First-principles data

Compound  Symmetry  experimental value  Method  Result
CsFeF4  I4_1/a  -  r²SCAN+U  calculated direct band gap 4.52 eV
CsTlSn2Te6  P1  -  HSEsol  calculated direct band gap 1.60 eV; density 5.70 g/cm3; formation energy ΔEcp relative to the most competing phases 19 meV/atom
CsHgSF  P-1  -  HSE06 hybrid DFT  calculated direct band gap 3.70 eV; density 4.79 g/cm3
K2NiF4-type Sr2HfO4  -  -  HSE06 hybrid DFT  calculated direct band gap 5.44 eV; density 6.51 g/cm3; formation energy ΔEcp relative to the most competing phases 24 meV/atom
Sr2BeF6  P-3m1  -  HSE06 hybrid DFT  calculated direct band gap 10.31 eV; density 4.80 g/cm3; formation energy ΔEcp relative to the most competing phases 195 meV/atom
Li2CeP2  P-3m1  -  HSE06 hybrid DFT  calculated direct band gap 1.79 eV
CaZn2P2  P-3m1  -  HSE06 hybrid DFT  calculated direct band gap 1.88 eV; density 4.01 g/cm3; formation energy ΔEcp relative to the most competing phases -125 meV/atom
Bi2Mg3Al2Te3  Imm2  -  r2SCAN meta-GGA  calculated direct band gap 1.29 eV
NaFeO2  I-42d  NaFeO2 (phase not stated): density = 4.05 g/cm³  HSE06 hybrid DFT  calculated direct band gap 4.78 eV; density 3.41 g/cm3
LiScPN3  Cc  -  HSE06 hybrid DFT  calculated direct band gap 3.97 eV; density 3.15 g/cm3
Ni3MnO4  Pm-3m  -  r²SCAN+U  calculated direct band gap 1.76 eV
Na4IrO4  I4/m  -  r2SCAN meta-GGA  calculated direct band gap 1.08 eV
PbCN2  R3  -  HSE06 hybrid DFT  calculated direct band gap 2.99 eV
LiF  -  band gap = 14.0 eV  r2SCAN meta-GGA  calculated direct band gap 10.33 eV
Li14Si3O13  P-1  -  HSE06 hybrid DFT  calculated direct band gap 6.74 eV
NaBiF4  P3  -  HSE06 hybrid DFT  calculated direct band gap 6.70 eV